Pt on BO2-ended BaZrO3 at −2% strain, with Ti in its skin, Ir first by PBEsol slabs in finite fields => dead-layer EOT 0.566 Å of SiO₂, equivalent oxide thickness (EOT) of the capacitor 1.57 Å
Ir on BO2-ended BaZrO3 at −1% strain, with Ca and Ge in its skin by PBE => dead-layer EOT -0.107 Å of SiO₂, interfacial separation energy 2.38 J/m²
Au on AO-ended BaZrO3 at +0% strain by PBEsol => dead-layer EOT -0.0885 Å of SiO₂, equivalent oxide thickness (EOT) of the capacitor 2.49 Å, n-type Schottky barrier height 1.61 eV
Pt on AO-ended BaZrO3 at +0% strain by PBEsol => dead-layer EOT 0.546 Å of SiO₂, n-type Schottky barrier height 1.19 eV